DFT results

near-interfacial V_O defect with one H atom added, a-SiO2 on a-InGaZnO4 (at a depth of 0.8 Å in amorphous InGaZnO4 from interface 1) was studied in r2SCAN meta-GGA (remark: one site in one model; the passivant doesn't stay bonded at the defect; this method missed its lab check), where its bond length O-H (q = +3) equals 0.976 angstrom, its harmonic wavenumber of the O-H stretching vibration for charge state +3 equals 3524 cm^-1, its anharmonic O-H stretch LVM frequency, charge state +3 equals 3288 cm^-1, its harmonic O-D stretching-mode wavenumber in the +3 charge state equals 2566 cm^-1 and its anharmonically corrected O-D stretch wavenumber for charge state +3 equals 2441 cm^-1.